First-principles data

Calculations on GaPd<sub>3</sub> [P6<sub>3</sub>/mmc] with hybrid DFT (HSE06) yield a calculated VBM–CBM gap of 0.00 eV.

Calculations on Ti4CrPd3 [P4/mmm] with DFT (PBEsol) yield a calculated VBM–CBM gap of 0.00 eV.

Calculations on a two-dimensional crystal of S<sub>4</sub>TeZr [P2/m] (3-layer-thick film) with HISS+SOC yield a calculated VBM–CBM gap of 1.71 eV.

With N12, we obtain for Ru<sub>6</sub>SiV<sub>5</sub> [Cmmm] a calculated VBM–CBM gap of 0.00 eV.

With HSE12s, we obtain for Ir<sub>2</sub>NiO<sub>6</sub> [P4<sub>2</sub>/mnm] a calculated VBM–CBM gap of 0.00 eV.

With DFT-LDA, we obtain for Al<sub>3</sub>CoPt [P2<sub>1</sub>/m] a calculated VBM–CBM gap of 0.00 eV.

Calculations on the (100) surface of HfRuNiSi2 [I-4m2] (7.6 Å film) with hybrid DFT (HSE06) yield a calculated VBM–CBM gap of 0.00 eV.

Calculations on a (10-10) film of PtAg5 (about 13 Å thick ({11-20} on the underlying hexagonal axes), with Cu for the outermost Ag) with hybrid DFT (HSE06) yield a calculated VBM–CBM gap of 0.00 eV.

Calculations on H<sub>4</sub>NiRb<sub>2</sub> [I4/mmm] with DFT-LDA yield a calculated VBM–CBM gap of 1.18 eV.

With LDA (VWN), we obtain for a (001)-oriented slab of Ag<sub>6</sub>Au<sub>3</sub>In<sub>2</sub> (with a thickness of about 10 Å, orientation given in the ordered crystal's own axes) a calculated VBM–CBM gap of 0.00 eV.

With hybrid DFT (HSE06), we obtain for the (11-20) surface of AgAu<sub>2</sub>Ga<sub>2</sub>Sc [P-3m1] (6.7 Å thick layer) a calculated VBM–CBM gap of 0.00 eV.

With HISS, we obtain for GeLaPt<sub>2</sub> [Pnma] a calculated VBM–CBM gap of 0.00 eV.